compound & space group & theory & result \\
\hline
tetragonal Y$_2$Ga$_{12}$Al & P4/nbm, #125 & r²SCAN & plasma frequency 3.74 eV; rms Fermi velocity 7.30 ×10⁵ m/s; resistivity times mean free path 27.6 ×10⁻¹⁶ Ω m²; lowest plasma frequency 2.64 eV; highest plasma frequency 4.18 eV; resistivity times mean free path along best axis 22.8 ×10⁻¹⁶ Ω m² \\
orthorhombic Sr$_3$Cu$_2$In$_9$ & Immm, #71 & r²SCAN & mean Bader basin volume (Sr) 20.5 Å³; mean Bader basin volume (Cu) 19.8 Å³; mean Bader basin volume (In) 28.6 Å³ \\
C19H11F3FeO4 & P-1 & r2SCAN+rVV10 & field gradient Vzz (Fe) 10.4 ×10²¹ V/m²; field gradient's asymmetry (Fe) 0.77 \\
orthorhombic Sc$_3$Ir$_2$Zn & Cmmm, #65 & r²SCAN & interband ε2 (3 eV) 8.7; interband ε2 (5 eV) 14 \\
monoclinic TlPO$_3$ (thallium metaphosphate) & P2$_1$/c, #14 & r2SCAN shifted to the HSE06 gap & onset of direct absorption at 1 per μm 5.51 eV; calculated onset above band gap 0.47 eV; onset of direct absorption at 10 per μm 5.75 eV; direct absorption at 589 nm 0.00 per μm; efficiency of an ideal solar cell 0.5 μm thick by direct absorption 0.0 % \\
orthorhombic Y$_2$NiCu$_3$ & Pmm2, #25 & r²SCAN & shear modulus 19.2 GPa; Young's modulus 53.8 GPa; Poisson ratio 0.40; density 6.61 g/cm³; hydrostatic bulk modulus 88.6 GPa; universal anisotropy index 0.74 \\
hexagonal ErCd$_2$ & P6/mmm, #191 & r²SCAN & field gradient Vzz (Cd) 13.3 ×10²¹ V/m²; field gradient's asymmetry (Cd) 0.00 \\
tetragonal BaCu$_2$O$_4$ & I4$_1$/a, #88 & r2SCAN shifted to the HSE06 gap & calculated onset above band gap 0.03 eV; onset of direct absorption at 10 per μm 2.30 eV; direct absorption at 589 nm 0.00 per μm; efficiency of an ideal solar cell 0.5 μm thick by direct absorption 17.1 % \\
rhombohedral CaYbSbI & R3m, #160 & r2SCAN+rVV10 & interband ε2 (3 eV) 5.1; interband ε2 (5 eV) 6.4 \\
rhombohedral CsV(SO$_4$)$_2$ & R$\bar{3}$, #148 & r2SCAN+U & effective density of valence states at 300 K 6.5e+20 per cm³; distance to the next valence band of its spin 0.10 eV; distance to the valence top of the other spin 1.54 eV \\
rhombohedral BaSnO$_3$ (barium tin oxide) & R$\bar{3}$m, #166 & r²SCAN & electron density of states mass 0.34 m_e; effective density of conduction states at 300 K 4.9e+18 per cm³; distance to the next conduction band 2.16 eV; hole mass 2.3 m_e; hole density of states mass 5.9 m_e; effective density of valence states at 300 K 3.6e+20 per cm³ \\
cubic Ba$_2$InRhO$_6$ & Fm$\bar{3}$m, #225 & r²SCAN & Curie temperature 200 K; mean field temperature 258 K; Curie Weiss temperature 258 K; magnon bandwidth 95 meV \\
Tl5AsBr8 & No. 216 & r²SCAN & r2SCAN gap without the coupling 2.19 eV \\
orthorhombic Ba$_2$Ac$_2$Fe$_4$O$_{11}$ & Cmmm, #65 & r2SCAN+U & energy above hull 0.0 meV/atom; density 7.33 g/cm³; formation energy with spin-orbit coupling -2.629 eV/atom \\
orthorhombic La$_2$Fe$_2$In & Immm, #71 & r²SCAN & log moment slope with log volume 0.80; hydrostatic bulk modulus 55.9 GPa \\
tetragonal YGa$_2$Ge & P4/mmm, #123 & r²SCAN & shear modulus 33.1 GPa; Young's modulus 86.8 GPa; Poisson ratio 0.31; density 6.43 g/cm³; hydrostatic bulk modulus 75.8 GPa; universal anisotropy index 0.08 \\
LaYCo17 & R3m & r²SCAN & plasma frequency 3.22 eV; rms Fermi velocity 2.35 ×10⁵ m/s; resistivity times mean free path 18.5 ×10⁻¹⁶ Ω m²; lowest plasma frequency 3.12 eV; highest plasma frequency 3.41 eV; resistivity times mean free path along best axis 17.4 ×10⁻¹⁶ Ω m² \\
U2Np3TaN6 & C2/m & r²SCAN & sizes of spin moments (with spin-orbit coupling, U) 0.25 μB; sizes of spin moments (with spin-orbit coupling, Np) 2.67 μB; net spin moment (with spin-orbit coupling) 10.13 μB per formula unit \\
orthorhombic Y$_3$AlC$_3$ & Pmma, #51 & r2SCAN+rVV10 & interband ε2 (0.5 eV) 23; interband ε2 (0.75 eV) 22; interband ε2 (1 eV) 18; interband ε2 (1.25 eV) 15; interband ε2 (1.5 eV) 13; interband ε2 (2 eV) 11 \\
tetragonal GaCrRhO$_6$ & P4$_2$nm, #102 & r²SCAN & electrons per atom (filled shells, Rh 4d) 6.8; band centre from the Fermi level (filled shells, Rh 4d) -3.54 eV; electrons per atom (filled shells, O 2p) 4.8; band centre from the Fermi level (filled shells, O 2p) -3.57 eV \\
orthorhombic Sr$_3$SnSe$_4$ & Pmm2, #25 & r2SCAN+rVV10 shifted to the HSE06 gap & calculated onset above band gap 0.02 eV; onset of direct absorption at 10 per μm 2.20 eV; direct absorption at 589 nm 8.9 per μm; efficiency of an ideal solar cell 0.5 μm thick by direct absorption 31.7 % \\
orthorhombic CoGaSe$_3$ & Pnma, #62 & r²SCAN & energy above hull 48 meV/atom; cohesive energy 3.51 eV/atom; density 5.41 g/cm³ \\
orthorhombic LaCuZn$_2$Al & Imm2, #44 & r²SCAN & nearest neighbours (Cu–Al) 2.49 Å; nearest neighbours (Cu–Zn) 2.49 Å; nearest neighbours (La–Zn) 3.22 Å \\
hexagonal CaNi$_4$Cu & P$\bar{6}$m2, #187 & r²SCAN & log moment slope with log volume 0.94; hydrostatic bulk modulus 133 GPa \\